Simulation summary

| compound | space group | case | theory | remark | result |
|---|---|---|---|---|---|
| diamond-cubic germanium | Fd-3m | Au_Ge | r2SCAN with HSE06 band edges | a charge may not be stable; a further charge may be stable; this method missed its lab check | highest stable charge 1 e |
| α-GeTe | R3m | Er on Ge's site | HSE06 hybrid DFT | a further charge may be stable; this method missed its lab check | highest stable charge 1 e; lowest stable charge 0.00 e |
| zinc-blende InAs | F-43m | interstitial Ti | r2SCAN+rVV10 with HSE06 band edges | a lower state may be missing; a further charge may be stable; this method missed its lab check | highest stable charge 3 e; lowest stable charge 1 e |
| tetragonal BaTiO3 | P4mm | Zn on Ba's site | HSE06 hybrid DFT | the perfect host is probably unstable at 0 K; a charge may not be stable; the carriers may be the host's own | highest stable charge 4 e |
| free-standing 2H-WSe2 monolayer with an adsorbed B atom | - | - | dielectric-dependent range-separated hybrid r2SCAN | a further charge may be stable | highest stable charge 1 e; lowest stable charge -1 e |
| cubic yttrium sesquioxide | Ia-3 | W_Y, on the 8a site with 6 O neighbours at a mean 2.28 Å | DD-RSH-CAM | - | highest stable charge 3 e |
| alpha-Si3N4 | P31c | interstitial Al | r2SCAN with HSE06 band edges | a lower state may be missing | highest stable charge 3 e; lowest stable charge -3 e |
| ferroelectric LiTaO3 | R3c | interstitial Cl | DD-RSH-CAM | a lower state may be missing; a further charge may be stable; this method missed its lab check | highest stable charge 5 e; lowest stable charge -1 e |
| polar orthorhombic zirconium(IV) oxide | - | In_Zr | DD-RSH-CAM | this method missed its lab check | highest stable charge 1 e; lowest stable charge -1 e |
| rutile germanium(IV) oxide | - | As_Ge | r2SCAN with HSE06 band edges | a further charge may be stable; this method missed its lab check | highest stable charge 1 e; lowest stable charge 0.00 e |
| CuAu-ordered GaAlAs2 | P-4m2 | P on Al's site, an ordered alloy | HSE06 hybrid DFT | - | highest stable charge 2 e; lowest stable charge 0.00 e |
| freestanding 1T-PtSe2 monolayer with one Cu adatom | - | - | dielectric-dependent range-separated hybrid r2SCAN | - | highest stable charge 1 e; lowest stable charge -1 e |
| monoclinic As2Se3 | P21/c | interstitial W | DD-RSH-CAM | a lower state may be missing; a further charge may be stable; this method missed its lab check | highest stable charge 3 e; lowest stable charge -2 e |
| B-ditantalum pentoxide | - | Ag_i | r2SCAN with HSE06 band edges | a lower state may be missing; the carriers may be the host's own; a charge may not be stable | highest stable charge 5 e |
| FeSi-type ruthenium monosilicide | P213 | F_i | DD-RSH-CAM | a lower state may be missing; a further charge may be stable; this method missed its lab check | highest stable charge 1 e; lowest stable charge 0.00 e |
| Si2ON2 | Cmc21 | Cl on N's site | DD-RSH-CAM | - | highest stable charge 2 e; lowest stable charge -2 e |
| 3C-carborundum | - | Ni_C | DD-RSH-CAM | this method missed its lab check | highest stable charge 2 e; lowest stable charge 0.00 e |
| α-TeO2 | P41212 | interstitial Cl | r2SCAN with HSE06 band edges | a lower state may be missing | highest stable charge 1 e; lowest stable charge -1 e |
| cubic boron monoarsenide | F-43m | Cl_i | DD-RSH-CAM | a lower state may be missing; this method missed its lab check | highest stable charge 1 e; lowest stable charge -1 e |
| rhombohedral diantimony tritelluride | - | Si_i | DD-RSH-CAM | a further charge may be stable; a lower state may be missing; this method missed its lab check | highest stable charge 2 e; lowest stable charge 0.00 e |
| α-diarsenic tritelluride | - | Ge_As, on the 4i site with 6 Te neighbours at a mean 2.87 Å | HSE06 hybrid DFT | this method missed its lab check | highest stable charge 1 e; lowest stable charge -1 e |
| elemental silicon-I | - | Ir_Si | DD-RSH-CAM | - | highest stable charge 1 e; lowest stable charge -1 e |
| cristobalite-like germanium(IV) selenide | No. 122 | gadolinium on the germanium site | r2SCAN+rVV10 with HSE06 band edges | this method missed its lab check | highest stable charge 1 e; lowest stable charge -1 e |
| ZnTe | F-43m | N on Te's site | DD-RSH-CAM | this method missed its lab check | highest stable charge 0.00 e; lowest stable charge -1 e |
| γ-InSe | R3m | interstitial C | DD-RSH-CAM | a further charge may be stable; a lower state may be missing; a charge may not be stable; this method missed its lab check | highest stable charge 1 e; lowest stable charge 0.00 e |
| magnesium aluminium oxide spinel | Fd-3m | Ga_Al | r2SCAN with HSE06 band edges | a charge may not be stable | highest stable charge 0.00 e; lowest stable charge -2 e |
| rhombohedral yttrium oxide fluoride | R-3m | W_Y | HSE06 hybrid DFT | - | highest stable charge 3 e; lowest stable charge -2 e |
| macedonite (lead(II) titanate) | - | Al_Pb | r2SCAN with HSE06 band edges | a further charge may be stable; this method missed its lab check | highest stable charge 1 e; lowest stable charge 0.00 e |
| 2H-tungsten(IV) sulfide | - | Ir_W | DD-RSH-CAM | - | highest stable charge 1 e; lowest stable charge -1 e |
| monoclinic hafnium(IV) oxide | - | Ru_Hf | r2SCAN with HSE06 band edges | a charge may not be stable; the carriers may be the host's own | highest stable charge 3 e |
| InAl7N8 | Cm | Zn_Al, an ordered alloy, on the 4b site with 4 N neighbours at a mean 1.90 Å | r2SCAN with HSE06 band edges | a further charge may be stable; this method missed its lab check | highest stable charge 0.00 e; lowest stable charge -1 e |
| CdI2-type hafnium(IV) sulfide | - | Ta_Hf | HSE06 hybrid DFT | this method missed its lab check | highest stable charge 1 e; lowest stable charge -1 e |